Computed values

1. Ag2ZnGeS2Se2 [Fmm2]: AM05 calculated band gap 0.00 eV
2. LaYV2O8 [I-4m2]: DFT-r2SCAN calculated band gap 3.39 eV
3. Cr2Co [Fd-3m], -1% biaxial strain in the (111) plane: WC calculated band gap 0.00 eV
4. chalcopyrite CuGaS2 [I-42d]: HISS calculated band gap 2.72 eV; vs measured: band gap = 2.5 eV (chalcopyrite)
5. SnCd2Hg2Se5 [I-4m2]: SCAN0 (remark: doubtful) calculated band gap 1.08 eV
6. TaWTi2Si4 [Pmm2]: DFT-HSE06 calculated band gap 0.00 eV
7. Zr4Ta4AgAu3 [I4mm]: DFT-HSE06 calculated band gap 0.00 eV
8. InAl5P4As2 [P3m1], on the lattice of InAl5P4Sb2: rMS-RPBEl calculated band gap 1.05 eV
9. AuC2N3 [Cmcm], -2.4% biaxial strain in the (001) plane: DD-RSH-CAM (remark: doubtful: the step to a band edge, which was taken from another method's bands, may not hold here) calculated band gap 4.30 eV
10. PdNi2Al [P4/mmm], -1% uniaxial strain along [001]: DFT-HSE06 calculated band gap 0.00 eV
11. NbTi2 [Fd-3m], on the lattice of NbV2: optB88-vdW calculated band gap 0.00 eV; vs measured: unstrained NbTi2 (phase not stated): band gap = 0 eV (a metal, no gap)
12. Sn2HgZn3Te6 [P3m1]: DFT-HSE06 calculated band gap 0.55 eV